First-principles data

compound & system & theory & remark & result \\
\hline
In-Ga-O in the amorphous phase (In:Ga at. ratio 1:2) & In atom (bonded to 5 O; to 6 O without the defect; 2.37 Å from the defect) at an O vacancy (charge +2; the missing O was bonded to 3 In and 1 Ga; nearest metals Ga at 2.3 Å, In at 2.3 Å, In at 2.4 Å, In at 2.7 Å and Ga at 2.9 Å) & LAK on r²SCAN geometries & such values missed their lab check, which had only other elements; a learned potential made the glass & quadrupole coupling C_Q of ¹¹⁵In 234 MHz \\
amorphous phase of In-Ga-Zn-O with 10:1:1 cation stoichiometry & In atom (bonded to 5 O at 2.05 to 2.23 Å), melt-quench model no. 6, without defects & r²SCAN with semicore states & such values missed their lab check, which had only other elements; a learned potential made the glass & quadrupole coupling C_Q of ¹¹⁵In 356 MHz \\
amorphous phase of In-Ga-Zn-O with 2:1:3 cation stoichiometry & In atom (bonded to 6 O; 2.46 Å from the defect) at interstitial H (charge -1; as a hydroxyl; nearest metals In at 2.3 Å, In at 2.5 Å, Zn at 2.5 Å, Zn at 2.6 Å and Zn at 2.7 Å) & HSE06 on r²SCAN geometries & such values missed their lab check, which had only other elements; a learned potential made the glass; metals trap two of the electrons, and in HSE06 such forms are almost never as stable as charge +1 & quadrupole coupling C_Q of ¹¹⁵In -229 MHz \\
amorphous In-Zn oxide (In:Zn = 5:1) & In atom (bonded to 6 O; 3.06 Å from the defect) at interstitial H (charge +1; as a hydroxyl; nearest metals Zn at 2.5 Å, In at 2.6 Å, In at 2.7 Å, In at 2.9 Å and In at 3.1 Å) & HSE06 on r²SCAN geometries & such values missed their lab check, which had only other elements; a learned potential made the glass & quadrupole coupling C_Q of ¹¹⁵In -150 MHz \\
In-Ga-O in the amorphous phase (In:Ga at. ratio 1:1) & In atom (bonded to 6 O at 2.09 to 2.47 Å), melt-quench model no. 8, without defects & r²SCAN with semicore states & such values missed their lab check, which had only other elements; a learned potential made the glass & quadrupole coupling C_Q of ¹¹⁵In 333 MHz \\
In-Zn-O in the amorphous phase (In:Zn at. ratio 1:2) & In atom (bonded to 5 O; to 6 O without the defect; 3.88 Å from the defect) at interstitial H (charge +1; as a hydroxyl; nearest metals Zn at 2.5 Å, Zn at 2.5 Å, Zn at 2.7 Å, Zn at 2.7 Å and In at 2.8 Å) & r2SCAN & such values missed their lab check, which had only other elements; a learned potential made the glass & quadrupole coupling C_Q of ¹¹⁵In 218 MHz; field-gradient asymmetry η 0.27 \\
In-Zn-O in the amorphous phase (In:Zn at. ratio 2:1) & In atom (bonded to 6 O; 3.43 Å from the defect) at an O vacancy holding one H (charge +1; as H on metal; the missing O was bonded to 4 In; nearest metals In at 2.1 Å, In at 2.2 Å, In at 2.4 Å, In at 2.8 Å and Zn at 3.7 Å) & LAK on r²SCAN geometries & such values missed their lab check, which had only other elements; a learned potential made the glass; the structure isn't a minimum in HSE06 & quadrupole coupling C_Q of ¹¹⁵In -240 MHz \\
amorphous phase of In-Ga-Zn-O with 3:2:1 cation stoichiometry & In atom (bonded to 6 O at 2.11 to 2.35 Å), melt-quench model no. 6, without defects & LAK on r²SCAN geometries & such values missed their lab check, which had only other elements; a learned potential made the glass & quadrupole coupling C_Q of ¹¹⁵In -199 MHz \\